| Compound | Case | Theory | Result |
|---|---|---|---|
| initially bare Si(100), with buckled dimers (p(2×2)), then modified (added H: 5.1 per nm²) | recoil ejection of SiH from the surface, kick along the outward normal to the group SiH as a whole, which has 3 Si-Si bonds to the surface and whose Si lies 1.39 Å below the highest atom, 1.18 nm² cell at 0 K, one trajectory after a recoil of 9.696 eV | r2SCAN molecular dynamics | kinetic energy of the SiH along the normal (at 6.84 fs) 8.62 eV; kinetic energy of the SiH along the normal (at 14.16 fs) 6.39 eV; kinetic energy of the SiH along the normal (at 22.79 fs) 4.16 eV; kinetic energy of the SiH along the normal (at 32.39 fs) 2.96 eV; kinetic energy of the SiH along the normal (at 44.21 fs) 2.20 eV; kinetic energy of the SiH along the normal (at 58.69 fs) 1.55 eV |
| H:Si₀.₅Ge₀.₅(100)-2×1 with one terminal H on each of the two atoms of every dimer | recoil ejection of SiH from the surface, kick along the outward normal to the group SiH as a whole, which has 3 Si-Ge bonds to the surface and whose Si lies 1.47 Å below the highest atom, 1.22 nm² cell at 0 K, one trajectory after a recoil of 8.318 eV | r2SCAN molecular dynamics | kinetic energy of the SiH along the normal (at 7.36 fs) 7.31 eV; kinetic energy of the SiH along the normal (at 15.29 fs) 5.21 eV; kinetic energy of the SiH along the normal (at 24.3 fs) 3.32 eV; kinetic energy of the SiH along the normal (at 35.74 fs) 2.27 eV; kinetic energy of the SiH along the normal (at 50.16 fs) 1.59 eV; kinetic energy of the SiH along the normal (at 68.51 fs) 1.15 eV |